Calculated properties

formula  space group  case  method  remark  result
ferroelectric lithium tantalate  R3c, No. 161  cerium-for-tantalum substitution, μi = μi(pure element) for every species  r²SCAN with HSE06 band edges  not checked against measurements  formation energy with the Fermi level at midgap 1.07 eV; ground-state defect charge for EF − EV = Eg/2 -1 e
cubic ordered Mg0.75Cd0.25Te  P-43m, No. 215  zinc-for-cadmium substitution, ordered alloy, chemical potentials referenced to the elemental phases  rev-vdW-DF2 with HSE06 band edges  not checked against measurements  formation energy with the Fermi level at midgap -0.03 eV; ground-state defect charge for EF − EV = Eg/2 0.00 e
galena (lead sulfide)  Fm-3m, No. 225  boron in an interstitial position, μi = μi(pure element) for every species  rev-vdW-DF2 with HSE06 band edges  a lower state may be missing; not checked against measurements  formation energy with the Fermi level at midgap 2.11 eV; ground-state defect charge for EF − EV = Eg/2 3 e
cubic ordered In0.25Al0.75As  P-43m, No. 215  iron-for-aluminum substitution, ordered alloy, chemical potentials referenced to the elemental phases  r²SCAN with HSE06 band edges  not checked against measurements  formation energy with the Fermi level at midgap 1.95 eV; ground-state defect charge for EF − EV = Eg/2 -1 e
cubic zinc selenide  -  calcium-for-zinc substitution, μi = μi(pure element) for every species  rev-vdW-DF2 with HSE06 band edges  not checked against measurements  formation energy with the Fermi level at midgap -1.45 eV; ground-state defect charge for EF − EV = Eg/2 0.00 e
cubic Sc2O3  Ia-3  Re on Sc's site, on the 8a site with 6 O neighbours at a mean 2.12 Å, in the growth that favours it most, with chemical potentials relative to the elements of 0 eV for Re and -5.96 eV for Sc  r²SCAN with HSE06 band edges  not checked against measurements  formation energy with the Fermi level at midgap 0.48 eV
cubic ordered Ga0.25Al0.75P  P-43m, No. 215  carbon-for-aluminum substitution, ordered alloy, chemical potentials referenced to the elemental phases  HSE06  not checked against measurements  formation energy with the Fermi level at midgap 4.98 eV; ground-state defect charge for EF − EV = Eg/2 1 e; formation energy E_f of the defect with charge +1 for a Fermi level at the top of the valence band 3.82 eV; formation energy E_f of the defect with charge 0 for a Fermi level at the top of the valence band 5.58 eV; formation energy E_f of the defect with charge -1 for a Fermi level at the top of the valence band 7.38 eV
WO3  P21/c  Ce on W's site, with the pure elements as reservoirs  HSE06  a hybrid suits this metal reservoir poorly; not checked against measurements  formation energy with the Fermi level at midgap 0.20 eV; ground-state defect charge for EF − EV = Eg/2 -2 e; formation energy E_f of the defect with charge +2 for a Fermi level at the top of the valence band -1.90 eV; formation energy E_f of the defect with charge 0 for a Fermi level at the top of the valence band 0.41 eV; formation energy E_f of the defect with charge -2 for a Fermi level at the top of the valence band 3.37 eV
luzonite-type Ga0.75Al0.25As  -  germanium-for-arsenic substitution, ordered alloy, chemical potentials referenced to the elemental phases  rev-vdW-DF2 with HSE06 band edges  not checked against measurements  formation energy with the Fermi level at midgap 1.02 eV; ground-state defect charge for EF − EV = Eg/2 -1 e
MgZn7Se8  F-43m  Re on Mg's site, an ordered alloy, with the pure elements as reservoirs  rev-vdW-DF2 with HSE06 band edges  not checked against measurements  formation energy with the Fermi level at midgap 5.34 eV; ground-state defect charge for EF − EV = Eg/2 1 e
zinc-blende aluminum antimonide  -  silver-for-aluminum substitution, μi = μi(pure element) for every species  r²SCAN+rVV10 with HSE06 band edges  not checked against measurements  formation energy with the Fermi level at midgap 1.80 eV; ground-state defect charge for EF − EV = Eg/2 -2 e
ScAl7N8  Cm  Bi on Al's site, an ordered alloy, on the 2a site with 4 N neighbours at a mean 1.91 Å, with the pure elements as reservoirs  r²SCAN with HSE06 band edges  not checked against measurements  formation energy with the Fermi level at midgap 6.77 eV; ground-state defect charge for EF − EV = Eg/2 0.00 e